First-principles data

| compound | system | functional | remark | Hirshfeld moment on Cs [Bohr magnetons] | total spin moment M_tot [Bohr magnetons] |
|---|---|---|---|---|---|
| single-atom Cs on a suspended graphene sheet with a 4N-substituted divacancy rim | in its adsorbed configuration | r²SCAN+rVV10 | the spin state depends on the k-mesh | 0.01 | 0.99 |
| one Cs atom on defect-free freestanding single-layer GaS | in its adsorbed configuration | r²SCAN+rVV10 | the spin state depends on the k-mesh | 0.01 | 1 |